Computed values

Task: estimate the AM05 result for RbIBr2 (rubidium dibromoiodide) (R-3m, #166).
Answer: lowest zone-center optical phonon frequency (negative if imaginary) 26.18 cm-1

Q: What does CHGNet 0.3.0 (machine-learned potential) give for Ba2AuIn3 (Cm, #8) (under biaxial strain of +3% in the (001) plane, other dimensions fixed)?
A: The lowest zone-center optical phonon frequency (negative if imaginary) is 23.60 cm-1.

Task: estimate the DFT (LDA) result for Cs2PbCl2At2 (I4/mmm, #139) (at 3 GPa).
Answer: lowest zone-center optical phonon frequency (negative if imaginary) 19.49 cm-1

Q: What does PET-OMAD-S (machine-learned potential) give for HfTa2Nb2 (C2/m) (on the lattice of TiTa2Nb2)?
A: The lowest zone-center optical phonon frequency (negative if imaginary) is 73.02 cm-1.

Q: What does DFT-r2SCAN give for TaMnCoAl (F-43m)?
A: The lowest zone-center optical phonon frequency (negative if imaginary) is 214.4 cm-1, the mean κ_lat (T = 300 K) is 26.75 W/(m K) and the mean κ_lat of the monoisotopic crystal at T = 300 K is 26.75 W/(m K).

Task: estimate the rVV10 result for CuAlCOCl4 (P-1, #2) ([100] axis strained uniaxially by -0.5%).
Answer: lowest zone-center optical phonon frequency (negative if imaginary) 32.44 cm-1

Task: estimate the PET-OMAD-S (machine-learned potential) result for Ta3NbRh4In2 (Amm2).
Answer: lowest zone-center optical phonon frequency (negative if imaginary) 93.21 cm-1

Q: What does DFT-PBEsol give for Ag2AlGaS4 (I-4, #82)?
A: The lowest zone-center optical phonon frequency (negative if imaginary) is 35.13 cm-1, the average high-frequency dielectric constant is 6.782, the orientationally averaged refractive index in the long-wavelength limit is 2.604 and the optical anisotropy Δn (ne − no) is -0.055.

Task: estimate the DFT-PBEsol result for Al5NP4 (Imm2, #44).
Answer: lowest zone-center optical phonon frequency (negative if imaginary) 104.4 cm-1, mean κ_lat (T = 300 K) 25.77 W/(m K) and mean κ_lat of the monoisotopic crystal at T = 300 K 25.77 W/(m K)

Q: What does DFT-r2SCAN give for Sc2CuAl (P4/mmm, #123) (remark: doubtful)?
A: The lowest zone-center optical phonon frequency (negative if imaginary) is 128.5 cm-1.

Task: estimate the DFT-PBEsol result for vacancy-ordered double perovskite cesium hexabromoplatinate.
Answer: lowest zone-center optical phonon frequency (negative if imaginary) 41.06 cm-1, mean κ_lat (T = 300 K) 0.307 W/(m K) and mean κ_lat of the monoisotopic crystal at T = 300 K 0.306 W/(m K)

Task: estimate the DFT-PBEsol result for Zr3Hf2AlC2 (P3m1).
Answer: lowest zone-center optical phonon frequency (negative if imaginary) 45.42 cm-1, phonon-limited basal-plane resistivity at 300 K 28.76 μΩ-cm, phonon-limited electrical resistivity ρc at 300 K 234.8 μΩ-cm, dimensionless electron–phonon coupling λel-ph 0.377 and conduction-electron mean free path at 300 K 6.835 nm

Q: What does DFT-r2SCAN give for Ag7Sn (Fm-3m)?
A: The lowest zone-center optical phonon frequency (negative if imaginary) is 63.60 cm-1.

Q: What does SevenNet-0 (machine-learned potential) give for MnPt2Ni2 (C2/m, #12) (remark: not the ground state)?
A: The lowest zone-center optical phonon frequency (negative if imaginary) is 94.84 cm-1.

Q: What does DFT (LDA) give for KSrAs (F-43m, #216)?
A: The lowest zone-center optical phonon frequency (negative if imaginary) is 123.4 cm-1.

Q: What does rVV10 give for HfTa2S4Se2 (P-3m1)?
A: The lowest zone-center optical phonon frequency (negative if imaginary) is 20.16 cm-1.